First-principles data

[rev-vdW-DF2] Co(Me-amd)2 adsorbed on Si-terminated CoSi2(111) precovered with 16.1 Si per nm², 1.49 nm² cell, Me-amd: N,N'-dimethylacetamidinate: shortest Co-Si distance (adsorbate Co, surface Si) = 2.16 angstrom, shortest N-Si distance (adsorbate N, surface Si) = 1.84 angstrom, longest C-N bond length in the adsorbate = 1.46 angstrom, C–C bond distance in the adsorbate = 1.50 angstrom, intra-adsorbate Co–N bond length = 2.03 angstrom